First-principles data

With DFT (r2SCAN), we obtain for Er4UC4 (space group C2/m) a shear modulus of 75 GPa and a Young's modulus of 187 GPa.